Within r2SCAN on rescaled PBEsol geometries, an unsupported Ø 0.48 nm nanowire with [100] axial orientation, made of Co (space group Fm-3m, No. 225) (6 atoms per repeat) is found to have a density of states at the Fermi level of 0.802 states/(eV atom). Within r2SCAN, an unsupported Ø 0.57 nm nanowire with [100] axial orientation, made of Ag (space group Fm-3m, No. 225) (6 atoms per repeat) is found to have a density of states at the Fermi level of 0.251 states/(eV atom). An unsupported Ø 0.58 nm nanowire with [010] axial orientation, made of IrSi (space group Pnma, No. 62) (6 atoms per repeat, as Ir3Si3) was studied in PBEsol on rescaled r2SCAN geometries (remark: its moments gain little, and may vanish with more k-points), where its density of states at the Fermi level equals 0.601 states/(eV atom). Within PBEsol on rescaled r2SCAN geometries, a substrate-free layer, 1.29 nm thick, parallel to the (100) plane of AlNi (space group Pm-3m, No. 221) (9 atomic layers, both faces Al-terminated, with 6.1 H atoms/nm² adsorbed in an ordered layer on the top face) is found to have an electronic density of states D(EF) per atom of the conducting material of 0.542 states/(eV atom). Within RPBE on rescaled r2SCAN geometries, a substrate-free layer, 0.59 nm thick, parallel to the (101) plane of MoSi2 (space group I4/mmm, No. 139) (6 atomic layers, both faces Si-terminated and cut 0.99 Å above the next Mo layer, with 7.4 F atoms/nm² adsorbed in an ordered layer on the top face) is found to have an electronic density of states D(EF) per atom of the conducting material of 0.341 states/(eV atom). Within r2SCAN, a substrate-free layer, 0.73 nm thick, parallel to the (100) plane of AlPt (space group P2_13, No. 198) (6 atomic layers, both faces Al/Pt-terminated and cut 0.92 Å above the next Al/Pt layer) is found to have a density of states at the Fermi level of 0.322 states/(eV atom). An unsupported Ø 0.81 nm nanowire with [100] axial orientation, made of NbAs (space group I4_1md, No. 109) (10 atoms per repeat, as Nb5As5) was studied in RPBE on rescaled r2SCAN geometries, where its density of states at the Fermi level equals 0.302 states/(eV atom). Randomly placed Co atoms on Al sites in CoAl (space group Pm-3m) (6.1 per 100 lattice sites, or 12% of the Al sites, begun with parallel moments) was studied in r2SCAN on PBEsol geometries (remark: this functional tends to overestimate metals' moments), where its density of states at the Fermi level equals 0.36 states/(eV atom). An unsupported Ø 0.83 nm nanowire with [100] axial orientation, made of AlIr (space group Pm-3m, No. 221) (12 atoms per repeat, as Al6Ir6) was studied in PBEsol + non-self-consistent spin-orbit coupling on rescaled r2SCAN geometries, where its density of states at the Fermi level equals 0.506 states/(eV atom). Randomly placed interstitial B atoms in Al (space group Fm-3m) (12.0 per 100 lattice sites) was studied in r2SCAN on PBEsol geometries, where its density of states at the Fermi level equals 0.36 states/(eV atom). Within RPBE on rescaled r2SCAN geometries, a substrate-free layer, 1.7 nm thick, parallel to the (001) plane of TiSi2 (space group Fddd, No. 70) (with a the shortest axis and c the longest, 8 atomic layers, with 5.1 N atoms/nm² adsorbed in an ordered layer on the top face) (remark: functionals differ widely on its moments) is found to have an electronic density of states D(EF) per atom of the conducting material of 0.520 states/(eV atom). Randomly placed H atoms on N sites in ZrN (space group Fm-3m) (2.9 per 100 lattice sites, or 6% of the N sites) was studied in PBEsol, where its density of states at the Fermi level equals 0.34 states/(eV atom). O randomly substituted for C in WC (space group P-6m2, No. 187) (2.9 per 100 lattice sites, or 6% of the C sites) was studied in r2SCAN on PBEsol geometries, where its density of states at the Fermi level equals 0.082 states/(eV atom). Within RPBE on rescaled r2SCAN geometries, an unsupported Ø 1.31 nm nanowire with [111] axial orientation, made of ScAl3 (space group Pm-3m, No. 221) (56 atoms per repeat, as Al42Sc14) is found to have a density of states at the Fermi level of 0.397 states/(eV atom). Disorder due to antisite defects in ReAl6 (space group Cmcm, No. 63) (long-range order parameter 0.75, where 1 is ordered and 0 random) was studied in LDA on PBEsol geometries (remark: the perfect host distorts too), where its density of states at the Fermi level equals 0.34 states/(eV atom) and its E − E_perfect per atom equals 0.091 eV atom⁻¹. Within PBEsol, Si lattice sites left vacant at random in LuSi (space group Cmcm, No. 63) (6.2 per 100 lattice sites, or 12% of the Si sites) is found to have a density of states at the Fermi level of 0.59 states/(eV atom).